[PBE+D3(BJ)] monoclinic indium monoselenide: lattice constant a = 11.89 Å, cell length b = 4.140 Å, unit-cell parameter c = 4.504 Å, ρ_calc = 6.210 g/cm^3, mean nearest-neighbour (NN) spacing = 2.689 Å, β angle of the conventional unit cell = 110.8 °; vs expt.: InSe (phase not stated): density 5560 kg/m³